Calculated properties

Within r2SCAN shifted to the HSE06 gap, Li$_3$GaH$_6$ (No. 14) is found to have a long-wavelength refractive index of 2.02, an ε$_∞$ of 4.10, an index of refraction at 589 nm of 2.10, a Δn (long-wavelength limit) of 0.042, a Δn at 589 nm of 0.047 and an Abbe number V$_d$ of 20. Within r2SCAN shifted to the HSE06 gap, PbCd$_4$O$_5$ (No. 87) is found to have a long-wavelength refractive index of 2.48, an ε$_∞$ of 6.15, an index of refraction at 589 nm of 2.75, a Δn (long-wavelength limit) of 0.023, a Δn at 589 nm of 0.105 and a photon energy hν at the 1 per micron onset of direct absorption of 2.66 eV. MnSnO$_3$ (No. 62) was studied in r2SCAN+U shifted to the HSE06 gap, where its long-wavelength refractive index equals 2.01, its ε$_∞$ equals 4.05, its index of refraction at 589 nm equals 2.06, its Δn (long-wavelength limit) equals 0.010, its Δn at 589 nm equals 0.008 and its photon energy hν at the 1 per micron onset of direct absorption equals 3.10 eV. Within r2SCAN+rVV10 shifted to the HSE06 gap, CuPdCl$_6$ (No. 12) is found to have a long-wavelength refractive index of 2.72, an ε$_∞$ of 7.42, an index of refraction at 589 nm of 3.73, a Δn (long-wavelength limit) of 0.316, a Δn at 589 nm of 0.723 and a photon energy hν at the 1 per micron onset of direct absorption of 1.88 eV. cubic perovskite KCdF$_3$ was studied in r2SCAN shifted to the HSE06 gap, where its long-wavelength refractive index equals 1.46, its ε$_∞$ equals 2.14, its index of refraction at 589 nm equals 1.47, its Abbe number V$_d$ equals 73, its photon energy hν at the 1 per micron onset of direct absorption equals 7.07 eV and its calculated absorption onset energy minus bandgap equals 1.96 eV. As measured, KCdF3 (Pnma) has a refractive index of 1.46 (at 589 nm). Ba$_3$Si$_3$ON$_5$Cl (No. 9) was studied in r2SCAN shifted to the HSE06 gap, where its long-wavelength refractive index equals 2.01, its ε$_∞$ equals 4.03, its index of refraction at 589 nm equals 2.05, its Δn (long-wavelength limit) equals 0.040, its Δn at 589 nm equals 0.045 and its Abbe number V$_d$ equals 29. Sr$_2$BiAlO$_6$ (No. 225) was studied in r2SCAN shifted to the HSE06 gap, where its long-wavelength refractive index equals 2.01, its ε$_∞$ equals 4.02, its index of refraction at 589 nm equals 2.09, its photon energy hν at the 1 per micron onset of direct absorption equals 2.69 eV, its calculated absorption onset energy minus bandgap equals 0.81 eV and its photon energy hν at the 10 per micron onset of direct absorption equals 3.63 eV. C$_{22}$H$_{16}$F$_6$N$_4$O$_8$S$_2$U (No. 2) was studied in r2SCAN+rVV10 shifted to the HSE06 gap, where its long-wavelength refractive index equals 1.75, its ε$_∞$ equals 3.08, its index of refraction at 589 nm equals 1.80, its Δn (long-wavelength limit) equals 0.334, its Δn at 589 nm equals 0.390 and its Abbe number V$_d$ equals 21. Rb2TlScF6 (R-3) was studied in r2SCAN shifted to the HSE06 gap, where its long-wavelength refractive index equals 1.56, its ε$_∞$ equals 2.45, its index of refraction at 589 nm equals 1.58, its Δn (long-wavelength limit) equals 0.002, its Δn at 589 nm equals 0.004 and its Abbe number V$_d$ equals 45. Within r2SCAN+rVV10 shifted to the HSE06 gap, Ba2TiSe5 (P21/c) is found to have a long-wavelength refractive index of 2.70, an ε$_∞$ of 7.29, an index of refraction at 589 nm of 3.19, a Δn (long-wavelength limit) of 0.268, a Δn at 589 nm of 0.593 and a photon energy hν at the 1 per micron onset of direct absorption of 2.33 eV. Within r2SCAN+rVV10 shifted to the HSE06 gap, Rb$_2$PbP$_2$S$_6$ (No. 166) is found to have a long-wavelength refractive index of 2.49, an ε$_∞$ of 6.22, an index of refraction at 589 nm of 2.82, a Δn (long-wavelength limit) of 0.072, a Δn at 589 nm of 0.003 and a photon energy hν at the 1 per micron onset of direct absorption of 1.25 eV. ZnScGaO$_4$ (No. 160) was studied in r2SCAN shifted to the HSE06 gap, where its long-wavelength refractive index equals 1.92, its ε$_∞$ equals 3.68, its index of refraction at 589 nm equals 1.95, its Δn (long-wavelength limit) equals 0.031, its Δn at 589 nm equals 0.030 and its Abbe number V$_d$ equals 37.